Q: What does r2SCAN+rVV10 give for Rb₂LaSb₄O₁₂F (space group R3̄)?
A: The density is 5.25 g/cm³ and the cohesive energy is 4.67 eV/atom.

Task: estimate the r2SCAN+rVV10 result for SrSnN₂ (space group R3̄m).
Answer: density 6.79 g/cm³, energy above competing phases 62 meV/atom and cohesive energy 4.24 eV/atom